DFT results

We ran r²SCAN on an O atom (bonded to 2 In, 1 Ga and 1 Zn; 2.49 Å from the defect) at an O vacancy holding two H (charge +2; as one H on metal and a hydroxyl; the missing O was bonded to 2 In and 1 Ga; nearest metals Ga at 1.7 Å, In at 2.0 Å, In at 2.4 Å, Ga at 3.3 Å and Zn at 3.8 Å) in a-InGaZnO$_4$ (low density, 4.75 g/cc) (remark: not checked against measurements; a learned potential made the glass; without the cell's charged background, about 0.2 eV higher per unit of positive charge; with the core hole its sign may differ) and found that its O 1s binding energy shift in the initial-state approximation, relative to the O mean in the pristine film is 0.84 eV and its initial-state contribution to the O 1s binding energy shift, referenced to the same atom with no defect present is 0.72 eV.
When an O atom (bonded to 2 In and 1 Ga; 3.16 Å from the defect) (the higher in shift of 2 such) at interstitial H (charge +1; as a hydroxyl; nearest metals In at 2.7 Å, In at 2.8 Å, In at 2.9 Å, In at 2.9 Å and In at 3.0 Å) in amorphous multicomponent oxide with In, Ga and Zn cations in a mole ratio of 2:3:1 is calculated with r²SCAN (remark: not checked against measurements; a learned potential made the glass; without the cell's charged background, about 0.2 eV higher per unit of positive charge; with the core hole its sign may differ), the O 1s binding energy shift in the initial-state approximation, relative to the O mean in the pristine film is 0.15 eV and the initial-state contribution to the O 1s binding energy shift, referenced to the same atom with no defect present is 0.12 eV.
We ran r²SCAN on an O atom (bonded to 3 In and 2 Zn; 3.43 Å from the defect) at an O vacancy holding two H (charge +2; as one H on metal and a hydroxyl; the missing O was bonded to 2 In and 2 Zn; nearest metals Zn at 2.0 Å, In at 2.1 Å, In at 2.6 Å, Zn at 3.0 Å and Zn at 3.0 Å) in amorphous In-Zn-O with In:Zn = 1:2 (remark: not checked against measurements; a learned potential made the glass; without the cell's charged background, about 0.2 eV higher per unit of positive charge; with the core hole its sign may differ) and found that its O 1s binding energy shift in the initial-state approximation, relative to the O mean in the pristine film is 0.36 eV and its initial-state contribution to the O 1s binding energy shift, referenced to the same atom with no defect present is 0.11 eV.
We ran r²SCAN on an O atom (bonded to 3 Ga; 3.67 Å from the defect) at an O vacancy holding two H (charge 0; as two H on metals; the missing O was bonded to 2 Ga and 1 Zn; nearest metals Ga at 1.8 Å, Zn at 1.9 Å, Ga at 2.2 Å, Zn at 3.2 Å and Ga at 3.2 Å) in amorphous Ga-Zn-O with Ga:Zn = 1:1 (remark: not checked against measurements; a learned potential made the glass; with the core hole its sign may differ) and found that its O 1s binding energy shift in the initial-state approximation, relative to the O mean in the pristine film is 0.41 eV and its initial-state contribution to the O 1s binding energy shift, referenced to the same atom with no defect present is 0.01 eV.